Task: estimate the r2SCAN+rVV10 result for BaTa4S8 (P-1).
Answer: 5p-projected electron count per Ba site in the occupied bands 6.0, EF-referenced center of mass of the occupied Ba 5p partial DOS -13.98 eV, 5d-projected electron count per Ta site in the occupied bands 3.9, 3p-projected electron count per S site in the occupied bands 4.5 and EF-referenced center of mass of the occupied S 3p partial DOS -3.83 eV

Task: estimate the r2SCAN+rVV10 result for BaMnSnS4 (Fdd2, orthorhombic).
Answer: 5p-projected electron count per Sn site in the occupied bands 2.0, 3p-projected electron count per S site in the occupied bands 5.0 and band center ε_3p − E_VBM of occupied S states -2.24 eV